Calculated properties

Calculations on KOs2S6 [Fd-3m] with PW91 yield a mean density of states in a window of roughly ±0.4 eV centred on EF of 0.926 states/eV per atom.
Calculations on a sheet of ZrSnS2Se2 (-1% uniaxial strain along a shortest lattice vector) with HSE03 (remark: doubtful) yield a CBM depth below vacuum of 6.20 eV.
Calculations on ordered WS1.75Te0.25 [Cm] (+1.6% [100] uniaxial strain) with GW (G0W0@PBE) yield a computed band gap Eg of 1.28 eV.
With DFT-PBEsol, we obtain for ordered Sn0.5Si0.5O2 [F-43m] an electron band mass of 0.48 m0.
Calculations on Fe6NiPt [P4/mmm] with DFT-PBE (remark: doubtful: it includes the strain energy of another functional's geometry) yield a formation enthalpy of 0.00 eV atom⁻¹.
Calculations on Ba2BiS6Ta [Fm-3m] (at 4 GPa) with PBE0@PBE yield a computed min. direct gap of 2.541 eV.
With PBE+D3(BJ), we obtain for SSeW [P-3m1] (under biaxial strain of +1.5% in the (0001) plane) a wavenumber of the lowest-lying optical phonon at the Brillouin zone centre (negative if imaginary) of 26.76 cm⁻¹.
With PET-OMat-S+D3(BJ) (machine-learned potential), we obtain for ordered Ga0.5Al0.5P [P3m1] (uniaxial ε_[11-20] = -3%, ε⊥ = 0) a strain-induced change in total energy of 9.211 meV per atom and a σ_uniaxial (tensile > 0) of -4.959 GPa.